With MS-B86bl, we obtain for tetragonal Zr2PdSb3 (space group P-4m2, no. 115) ((001) in-plane biaxial strain of +1.5%) a density of states within about 0.2 eV of the Fermi energy of 0.546 states/eV per atom, a strain energy per atom of 4.968 meV per atom and a mean biaxial stress (tension positive) of 2.316 GPa.
Calculations on tetragonal LaPdMnGe2 (space group I-4m2, no. 119) ((110) in-plane biaxial strain of +1%) with PBEsol+DMFT yield a maximum long-time d-shell magnetic moment in the paramagnetic phase of 3.544 μB and a maximum equal-time d-shell moment of 3.692 μB.
With MACE-MPA-0 (machine-learned potential), we obtain for TiVPd8 (space group P4/m) a Hill-averaged shear modulus G_H of 57.14 GPa, a VRH-averaged elastic modulus E of 153.7 GPa, a highest Gamma-point phonon wavenumber of the calculated cell of 195.5 cm^-1, a mixing energy relative to TiPd4 and VPd4 in the I4/m structure of -0.834 meV per atom, a VRH Poisson's ratio of 0.345 and a speed of sound (longitudinal, polycrystalline) of 4.808 km s⁻¹.
Calculations on triclinic MgSc2SeS2Te (space group P1, no. 1) with mBJ (remark: doubtful) yield a hole eff. mass (directional harmonic avg.) of 2.406 m0.
Calculations on trigonal LuAlWO6 (space group P312, no. 149) (in the unit cell of LaAlWO6) with HSE yield a calculated band gap of 4.46 eV.
With optB88-vdW, we obtain for monoclinic ordered Sn0.5Ge0.5Se2 (space group C2/m, no. 12) ((100) in-plane biaxial strain of +1.5%) (remark: without LO-TO splitting) a maximum zone-center phonon frequency (no LO-TO splitting) of 232 cm^-1.
With PET-OMat-S (machine-learned potential), we obtain for monoclinic CaAs2N4 (space group Cc, no. 9) a K_0 of 66 GPa.
Calculations on tetragonal NbIrCo2 (space group P4/mmm, no. 123) (biaxially strained by +1.6% in the (110) plane, cell otherwise fixed) with HSEsol yield a density of states within about 0.2 eV of the Fermi energy of 0.315 states/eV per atom, an avg. Fermi velocity v_F of 5.340 10⁵ m/s, a strain energy per atom of 14.04 meV per atom and a mean biaxial stress (tension positive) of 10.94 GPa.
Calculations on V2Co3Ni (space group Cmmm) with WC yield a density of states within about 0.2 eV of the Fermi energy of 1.162 states/eV per atom.
With GGA-PBEsol, we obtain for orthorhombic BaSrCuSb2 (space group Cmc2_1, no. 36) a heat of formation of -0.71 eV per atom.
Calculations on rhombohedral La6MoO12 (space group R-3, no. 148) ((10-10) in-plane biaxial strain of +1.5%) with r2SCAN+D3(BJ) yield a ⟨ε_∞⟩ of 4.550 and a static refractive index n(0) averaged over directions of 2.133.
With GGA-PBEsol, we obtain for rhombohedral AlIrF6 (space group R-3, no. 148) (remark: doubtful) a hole eff. mass (directional harmonic avg.) of 8.836 m0.
With r²SCAN, we obtain for tetragonal MgSc2Ir (space group P4/mmm, no. 123) (in the unit cell of MgSc2Ni) a phonon-limited in-plane resistivity ρ_ab at 300 K of 31.57 μΩ·cm, a ρ_ph(300 K) along c of 78.25 μΩ·cm, an EPC constant λ of 0.497 and an electron mean free path at 300 K of 4.968 nm.
With PET-MAD-S 1.6 (machine-learned potential), we obtain for rhombohedral KRhS2 (space group R-3m, no. 166) a Hill-averaged shear modulus G_H of 44.73 GPa, a VRH-averaged elastic modulus E of 111.2 GPa, a C11 of 147.9 GPa, a C12 of 44.73 GPa, a C13 of 40.62 GPa and a C33 of 107.9 GPa.
Calculations on Co2PdNi3As3 (space group Amm2) with r²SCAN yield a heat of formation of -0.17 eV per atom.
Calculations on cubic Mg2Si (magnesium silicide) (space group Fm-3m, no. 225) (-1.2% axial strain in the [001] direction) with WC yield a strain energy per atom of 1.081 meV per atom and a σ (uniaxial, tension positive) of -1.349 GPa.
Calculations on orthorhombic SnPbGe4 (space group Imm2, no. 44) ([010]–[100] shear strain: +6.75%) with r²SCAN yield a calculated band gap of 0.00 eV.
With GGA-PBEsol, we obtain for tetragonal LaPtAl3 (space group I4mm, no. 107) (in the unit cell of SrPtAl3) a ρ_0 × λ (∥ c) of 17.26 10⁻¹⁶ Ω m².
Calculations on trigonal CsYSnCl6 (space group P312, no. 149) ((0001) in-plane biaxial strain of -0.75%) with HSE yield a calculated band gap of 4.83 eV.
Calculations on monoclinic WCu4 (space group C2/m, no. 12) with HSE yield a volume of 13.1 A^3/atom.
Calculations on rhombohedral Zn3Al2O6 (space group R3m, no. 160) (in the unit cell of Zn3Ga2O6) with r²SCAN yield a calculated lowest direct band-gap energy E_dir of 2.160 eV.
Calculations on tetragonal Cr3WSb8 (space group P422, no. 89) ((110) in-plane biaxial strain of -2.4%) with r²SCAN yield a lattice strain Δd/d_0 of the (110) planes of 1.541 %.
Calculations on rhombohedral Au2CuPd2Sn (space group R3m, no. 160) (in the unit cell of Au2CuIn2Sn) with r²SCAN (remark: doubtful: a control may not isolate what it is meant to, or may not be quite as described) yield a density of states within about 0.2 eV of the Fermi energy of 0.424 states/eV per atom.
Calculations on trigonal LaScPt2Ge2 (space group P-3m1, no. 164) with HSE yield a volume of 19.8 A^3/atom.